DFT results

[r2SCAN meta-GGA] ZnTe₆O₁₃ (R3̄, #148): calculated direct gap Eg,dir with spin-orbit coupling included = 3.47 eV
[r2SCAN meta-GGA] La2SnS5 (Pbam): calculated direct gap Eg,dir with spin-orbit coupling included = 0.31 eV
[r2SCAN meta-GGA] PbZrO₃ (lead zirconate) (Cm, #8): calculated direct gap Eg,dir with spin-orbit coupling included = 2.83 eV
[r2SCAN+rVV10] MgSb₂S₄ (C2/m, #12): calculated direct gap Eg,dir with spin-orbit coupling included = 1.96 eV
[r2SCAN meta-GGA] YbClF (P4/nmm, #129): calculated direct gap Eg,dir with spin-orbit coupling included = 0.52 eV
[r2SCAN+rVV10] Bi₂SeS₂ (R3̄m, #166): calculated direct gap Eg,dir with spin-orbit coupling included = 0.37 eV
[r2SCAN meta-GGA] TaGaBa₄O₈ (Cmmm, #65): calculated direct gap Eg,dir with spin-orbit coupling included = 3.79 eV
[r2SCAN+rVV10] Sn3(BF4)F5 (P21/c): calculated direct gap Eg,dir with spin-orbit coupling included = 4.65 eV
[r2SCAN meta-GGA] IrPS (P213): calculated direct gap Eg,dir with spin-orbit coupling included = 2.54 eV
[r2SCAN meta-GGA] Sn3GeO5 (P21): calculated direct gap Eg,dir with spin-orbit coupling included = 2.15 eV
[r2SCAN meta-GGA] HfCu₂Ca₂S₅ (C2/m, #12): calculated direct gap Eg,dir with spin-orbit coupling included = 0.60 eV